Calculations on the (100) surface of HfZrO4 in C2/m (11.8 Å film) with DFT-PBE (remark: doubtful: the cell's symmetry or starting geometry may have kept it from a lower structure) yield a mean distance to the nearest neighbour of 2.150 Å, a distance between the film's outermost nuclei of 10.44 Å and a shortest distance between two atoms of 2.119 Å.

With SCAN, we obtain for a substitutional indium impurity at the aluminum site in wurtzite AlN (1 of 18 replaced) (remark: doubtful: it includes the strain energy of another functional's geometry) a substitution energy of 3.9 eV.

Calculations on trigonal Sc2InAl3N6 in P31m, trigonal with DFT (LDA) yield a hole mass (harmonic mean over directions) of 3.485 m_e.

Calculations on P substituting for S in AsSbSTe2 in R3m (1 in 7) with optB86b-vdW (remark: doubtful: it includes the strain energy of another functional's geometry) yield a substitution energy of 0.8 eV.

With DFT-PBE, we obtain for a (10-10)-oriented trigonal Ti2CN surface in P-3m1, trigonal (5.2-Å-thick slab) a mean distance to the nearest neighbour of 2.054 Å, a distance between the film's outermost nuclei of 3.723 Å and a shortest distance between two atoms of 2.027 Å.

With optB88-vdW, we obtain for a neutral Cu interstitial in Si2CGe in P3m1 (32-atom cell, from the pure elements) (remark: doubtful: it includes the strain energy of another functional's geometry) a formation energy of 2.6 eV.

With DFT-HSE06, we obtain for the (11-20) surface of MnHgSeTe in P3m1 (4.4 Å film) (remark: not the ground state) a calculated band gap of 2.0 eV.

Calculations on a neutral silicon-on-tin antisite in tetragonal Si2GeSn in P-4m2, tetragonal (32-atom simulation cell, with respect to the elemental phases) with DFT-r2SCAN yield a formation energy of -0.3 eV.

With r2SCAN+D4, we obtain for a sheet of InGa3Se4 in P21/m (3 layers) (remark: doubtful) an ionization potential of 5.6 eV.

With HSE06@PBE, we obtain for a (11-20) slab of KBiS2 (roughly 10 Å in thickness, outermost K sites occupied by Ag) a calculated band gap of 1.4 eV.

With DFT-PBEsol, we obtain for a (0001) slab of SiO2 (roughly 7 Å in thickness, outermost O sites occupied by S) a mean distance to the nearest neighbour of 1.673 Å, a height between the outermost atoms of 7.902 Å and a distance from a replaced site to the nearest atom of the rest of the film of 1.936 Å.

Calculations on monoclinic SrCaSi4 in P2/c, monoclinic with DFT-r2SCAN yield a volume of 22 Å³ per atom.

With PET-MAD-S 1.6 (machine-learned potential), we obtain for monoclinic Mg5Al2 in C2/m, monoclinic a shear modulus (Hill average) of 24.78 GPa, a Young's modulus (Hill average) of 63.18 GPa, a highest zone-centre vibration of the computed cell of 323.8 cm⁻¹, a Poisson's ratio (Hill average) of 0.275, a longitudinal speed of sound in a polycrystal of 6.359 km/s and a transverse speed of sound in a polycrystal of 3.544 km/s.

Calculations on a neutral nickel-on-cobalt antisite in cubic Co3NiSi8 in Pm-3m, cubic (24-atom simulation cell, with respect to the elemental phases) with MACE-MPA-0 (machine-learned potential) yield a formation energy of 0.3 eV.

Calculations on a neutral hafnium monovacancy in monoclinic HfO2 in P2_1/c, monoclinic (cell size N_atoms = 24) with DFT-PBE yield a mean outward shift of the defect site's first shell of neighbours of 0.184 Å and a largest shift of a host atom of 0.320 Å.

Calculations on a (11-20)-oriented rhombohedral In2Ga2PAs3 surface in R3m, rhombohedral (10.2-Å-thick slab) with DFT-r2SCAN yield an ionization potential of 5.2 eV.